Simulation summary

Pt$_2$PrSi$_2$ (P4/nmm, tetragonal) by PBE => volume 18.2 Å³ per atom
Mo$_4$CeO$_{13}$ (Cmm2, orthorhombic) by r²SCAN => energy of formation -2.31 eV per atom
NpAsTe (P2$_1$/m, monoclinic) by r²SCAN => net moment 0.00 μB per atom
ScB$_2$N$_3$ (Cmc2$_1$, orthorhombic) by r²SCAN => volume 8.7 Å³ per atom
Li5ScCu2 (P4/mmm) by PBE => volume 17.3 Å³ per atom
IBr (Cmcm, orthorhombic) by rev-vdW-DF2 => net moment 0.00 μB per atom
Hg$_2$BaAs$_2$ (P$\bar{3}$m1, trigonal) by PBE => density 7.98 g/cm³, energy above competing phases 35 meV/atom, cohesive energy 2.09 eV/atom, states at Fermi level 0.104 per eV per atom
Ta$_8$C$_7$ (Fm$\bar{3}$m, cubic), no spin by r²SCAN => computed band gap 0.00 eV
CoBe$_3$N$_3$ (P6$_3$/mmc, hexagonal) by r²SCAN => volume 7.1 Å³ per atom
Eu2AsI (R-3m) by r²SCAN+U, with Eu²⁺ and U = 5 eV => position of the lowest empty 4f level by r2SCAN+U 9.5 eV, position of the highest filled 4f level by r2SCAN+U -1.0 eV
RbInGe2Te6 (P1) by r²SCAN+rVV10 => density 5.12 g/cm³, energy above competing phases 1 meV/atom, cohesive energy 3.05 eV/atom
GaAuLa (P$\bar{6}$m2, hexagonal) by r²SCAN => net moment 0.00 μB per atom
HgRb$_2$TeO$_4$ (P4/mmm, tetragonal) by r²SCAN+rVV10 => density 6.09 g/cm³, energy above competing phases 76 meV/atom, cohesive energy 3.34 eV/atom
ZnNiC$_2$N$_2$ (P3m1, trigonal) by r²SCAN => volume 11.5 Å³ per atom
NbFeSb (P63mc), no spin by r²SCAN => density 8.77 g/cm³, cohesive energy 4.56 eV/atom
CdHg$_2$Tl$_2$Te$_4$ (C2, monoclinic) by PBEsol => computed band gap 0.57 eV